Simulation summary

Within r2SCAN, GeC (space group R3m) is found to have a lowest q = 0 optical phonon frequency ν_opt (minus sign if imaginary) of 80.78 cm-1, an ε∞ (isotropic average) of 7.585, a mean long-wavelength refractive index of 2.754 and a Δn (ne − no) of 0.026.